Simulation summary

HSE06//r²SCAN+rVV10 gives a single Ni adatom on monolayer h-BN under 3% of biaxial tension (remark: the same calculation in r2SCAN+rVV10 missed its lab check on barriers; it may desorb before it hops) a lowest hopping diffusion barrier of 0.384 eV.

RPBE predicts that an In monomer on Rh(111) (remark: the same calculation in r2SCAN+rVV10 missed its lab check on barriers) has a lowest hopping diffusion barrier of 0.052 eV.

r²SCAN+rVV10 predicts that a single Ag adatom on Al(111) under 3% of biaxial tension (remark: not checked against measurements) has a lowest hopping diffusion barrier of 0.068 eV and an activation energy for adatom exchange with a surface atom of 0.516 eV.

r²SCAN+rVV10 predicts that a single Ag adatom on 3%-biaxially-tensile-strained monolayer WSe$_{2}$ (remark: this method missed its lab check on barriers) has a lowest hopping diffusion barrier of 0.069 eV.